Computed values

SnWO4 in Pnna by HSE06 -> computed electronic band gap 2.4 eV; vs observed: band gap = 1.7 eV (α (orthorhombic), indirect, approximate)
BaSrTi2O6 in R3m by HSE06 -> computed electronic band gap 3.7 eV; vs observed: Ba0.5Sr0.5TiO3 (alloy, Pm-3m): optical gap = 3.96 eV (film)
CoNi2Pt2 in R-3m by r²SCAN -> computed electronic band gap 0.0 eV
In2GaAlO6 in Cm by r²SCAN -> computed electronic band gap 2.8 eV